Simulation summary

Task: estimate the DFT-r2SCAN result for Cs8Ga11Cl (space group No. 167).
Answer: electrons per atom (filled shells, Cs 5p) 5.9, band centre from the valence band top (filled shells, Cs 5p) -9.86 eV, electrons per atom (filled shells, Ga 4s) 1.3, band centre from the valence band top (filled shells, Ga 4s) -4.69 eV, electrons per atom (filled shells, Ga 4p) 2.2 and electrons per atom (filled shells, Cl 3p) 5.8

Task: estimate the DFT-r2SCAN result for Hf4InAlN2 (space group No. 187).
Answer: electrons per atom (filled shells, Al 3p) 2.2, band centre from the Fermi level (filled shells, Al 3p) -2.84 eV, electrons per atom (filled shells, N 2p) 4.0 and band centre from the Fermi level (filled shells, N 2p) -5.90 eV

Task: estimate the DFT-r2SCAN result for La2Rh4Ga3 (space group Cmce).
Answer: electrons per atom (filled shells, Ga 4s) 1.1, band centre from the Fermi level (filled shells, Ga 4s) -6.88 eV, electrons per atom (filled shells, Ga 4p) 2.0 and band centre from the Fermi level (filled shells, Ga 4p) -3.02 eV

Q: What does r2SCAN+rVV10 give for Y6AlTe2 (space group No. 189)?
A: The electrons per atom (filled shells, Y 4d) is 2.2, the band centre from the Fermi level (filled shells, Y 4d) is -1.59 eV, the electrons per atom (filled shells, Al 3p) is 2.5, the band centre from the Fermi level (filled shells, Al 3p) is -1.59 eV, the electrons per atom (filled shells, Te 5s) is 1.6 and the band centre from the Fermi level (filled shells, Te 5s) is -12.71 eV.

Task: estimate the DFT-r2SCAN result for Sr2ScAu4Ga3 (space group No. 115).
Answer: electrons per atom (filled shells, Ga 4p) 2.7 and band centre from the Fermi level (filled shells, Ga 4p) -2.79 eV

Q: What does DFT-r2SCAN give for CaAu2ZnGa2 (space group No. 164)?
A: The electrons per atom (filled shells, Ga 4p) is 2.8 and the band centre from the Fermi level (filled shells, Ga 4p) is -3.26 eV.

Q: What does DFT-r2SCAN give for UO2Br2 (space group Pnma)?
A: The electrons per atom (filled shells, Br 4p) is 5.2 and the band centre from the valence band top (filled shells, Br 4p) is -1.21 eV.

Task: estimate the DFT-r2SCAN result for CaAu4Ge (space group Pmma).
Answer: electrons per atom (filled shells, Au 5d) 9.7, band centre from the Fermi level (filled shells, Au 5d) -4.44 eV, electrons per atom (filled shells, Ge 4s) 1.7, band centre from the Fermi level (filled shells, Ge 4s) -8.68 eV, electrons per atom (filled shells, Ge 4p) 3.2 and band centre from the Fermi level (filled shells, Ge 4p) -3.74 eV

Q: What does DFT-r2SCAN give for La2Rh4Ga3Ge (space group P-4m2)?
A: The electrons per atom (filled shells, Ge 4p) is 2.6 and the band centre from the Fermi level (filled shells, Ge 4p) is -3.31 eV.

Q: What does r2SCAN+U give for CuAs2O6 (space group No. 12)?
A: The electrons per atom (filled shells, O 2p) is 5.0 and the band centre from the valence band top (filled shells, O 2p) is -2.93 eV.

Q: What does DFT-r2SCAN give for Ho8CoIn3 (space group No. 186)?
A: The electrons per atom (filled shells, Ho 5d) is 2.1, the band centre from the Fermi level (filled shells, Ho 5d) is -1.59 eV, the electrons per atom (filled shells, Co 3d) is 7.8, the band centre from the Fermi level (filled shells, Co 3d) is -1.74 eV, the electrons per atom (filled shells, In 5s) is 1.2 and the band centre from the Fermi level (filled shells, In 5s) is -5.91 eV.

Q: What does DFT-r2SCAN give for CaLaAgSn (space group No. 216)?
A: The electrons per atom (filled shells, La 5d) is 2.4, the band centre from the Fermi level (filled shells, La 5d) is -2.33 eV, the electrons per atom (filled shells, La 4f) is 0.2, the band centre from the Fermi level (filled shells, La 4f) is -1.45 eV, the electrons per atom (filled shells, Ag 4d) is 9.8 and the band centre from the Fermi level (filled shells, Ag 4d) is -5.09 eV.

Q: What does DFT-r2SCAN give for Ni8GaSi2 (space group No. 12)?
A: The electrons per atom (filled shells, Ni 3d) is 8.9, the band centre from the Fermi level (filled shells, Ni 3d) is -2.06 eV, the electrons per atom (filled shells, Ga 4s) is 1.3, the band centre from the Fermi level (filled shells, Ga 4s) is -7.73 eV, the electrons per atom (filled shells, Ga 4p) is 2.6 and the band centre from the Fermi level (filled shells, Ga 4p) is -4.13 eV.

Q: What does r2SCAN+rVV10 give for Na2UO2Cl4 (space group C2/m)?
A: The electrons per atom (filled shells, Cl 3p) is 5.5 and the band centre from the valence band top (filled shells, Cl 3p) is -0.96 eV.

Q: What does r2SCAN+U+rVV10 give for Cu2CdTe3O8Cl2 (space group P2/c)?
A: The electrons per atom (filled shells, Cu 3d) is 9.2, the band centre from the valence band top (filled shells, Cu 3d) is -3.24 eV, the electrons per atom (filled shells, Cd 4d) is 10, the band centre from the valence band top (filled shells, Cd 4d) is -6.71 eV, the electrons per atom (filled shells, Te 5s) is 1.4 and the band centre from the valence band top (filled shells, Te 5s) is -8.37 eV.

Q: What does DFT-r2SCAN give for MgAu3 (space group No. 139)?
A: The electrons per atom (filled shells, Au 5d) is 9.8 and the band centre from the Fermi level (filled shells, Au 5d) is -4.80 eV.

Task: estimate the r2SCAN+rVV10 result for YbAtF (space group No. 129).
Answer: electrons per atom (filled shells, Yb 5d) 0.9, band centre from the valence band top (filled shells, Yb 5d) -6.12 eV, electrons per atom (filled shells, Yb 4f) 13.9, band centre from the valence band top (filled shells, Yb 4f) -0.07 eV, electrons per atom (filled shells, At 6p) 5.2 and band centre from the valence band top (filled shells, At 6p) -4.44 eV

Q: What does DFT-r2SCAN give for Zr2Bi (space group No. 63)?
A: The electrons per atom (filled shells, Zr 4d) is 3.2, the band centre from the Fermi level (filled shells, Zr 4d) is -1.61 eV, the electrons per atom (filled shells, Bi 6s) is 1.6, the band centre from the Fermi level (filled shells, Bi 6s) is -11.72 eV, the electrons per atom (filled shells, Bi 6p) is 3.5 and the band centre from the Fermi level (filled shells, Bi 6p) is -3.54 eV.

Task: estimate the DFT-r2SCAN result for MnRhPdGe (space group No. 119).
Answer: electrons per atom (filled shells, Mn 3d) 5.5, band centre from the Fermi level (filled shells, Mn 3d) -3.39 eV, electrons per atom (filled shells, Rh 4d) 8.5, band centre from the Fermi level (filled shells, Rh 4d) -2.90 eV, electrons per atom (filled shells, Pd 4d) 9.3 and band centre from the Fermi level (filled shells, Pd 4d) -3.99 eV

Task: estimate the DFT-r2SCAN result for MnCu14Au (space group No. 38).
Answer: electrons per atom (filled shells, Mn 3d) 5.6, band centre from the Fermi level (filled shells, Mn 3d) -3.46 eV, electrons per atom (filled shells, Cu 3d) 9.8, band centre from the Fermi level (filled shells, Cu 3d) -2.99 eV, electrons per atom (filled shells, Au 5d) 9.7 and band centre from the Fermi level (filled shells, Au 5d) -5.71 eV

Q: What does DFT-r2SCAN give for LaZnGa4 (space group No. 63)?
A: The electrons per atom (filled shells, Ga 4s) is 1.2, the band centre from the Fermi level (filled shells, Ga 4s) is -6.04 eV, the electrons per atom (filled shells, Ga 4p) is 2.0 and the band centre from the Fermi level (filled shells, Ga 4p) is -3.44 eV.

Task: estimate the r2SCAN+rVV10 result for CsK2TaPo4 (space group No. 121).
Answer: electrons per atom (filled shells, Po 6p) 4.7 and band centre from the valence band top (filled shells, Po 6p) -1.52 eV

Q: What does DFT-r2SCAN give for Ba2Ir2Si2B (space group No. 12)?
A: The electrons per atom (filled shells, Ba 5p) is 6.0, the band centre from the Fermi level (filled shells, Ba 5p) is -13.75 eV, the electrons per atom (filled shells, Ir 5d) is 8.1, the band centre from the Fermi level (filled shells, Ir 5d) is -3.69 eV, the electrons per atom (filled shells, Si 3p) is 3.2 and the band centre from the Fermi level (filled shells, Si 3p) is -3.09 eV.

Task: estimate the r2SCAN+rVV10 result for C6H7ClCoN2O3 (space group P21/c).
Answer: electrons per atom (filled shells, Co 3d) 7.2, band centre from the valence band top (filled shells, Co 3d) -1.94 eV, electrons per atom (filled shells, C 2p) 2.4, band centre from the valence band top (filled shells, C 2p) -6.19 eV, electrons per atom (filled shells, O 2p) 4.7 and band centre from the valence band top (filled shells, O 2p) -4.63 eV